Simulation summary

With r2SCAN meta-GGA, we obtain for an H on metal at an O vacancy holding one H (charge -1; with two electrons trapped on metals) in amorphous In-Ga-Zn oxide (In:Ga:Zn = 1:4:1) (remark: such values missed their lab check, which had only other elements; a learned potential made the glass; some sites may ionize in a larger cell; some sites include a lasting rearrangement of the glass; most sites are probably less stable than at charge +1) a mean abs(C_Q) for ²H over 26 sites of 0.071 MHz, a smallest ²H NMR quadrupolar coupling magnitude C_Q in a set of 26 sites of 0.036 MHz, a ²H C_Q magnitude (max. of 26 sites) of 0.106 MHz, a 1σ spread in the magnitude of C_Q(²H) across 26 sites of 0.018 MHz, a magnitude of the ²H quadrupole coupling constant C_Q (e²qQ/h), mean of 8 sites bonded to 1 Ga of 0.078 MHz and a magnitude of the ²H quadrupole coupling constant C_Q (e²qQ/h), mean of 7 sites bonded to 2 Ga of 0.075 MHz.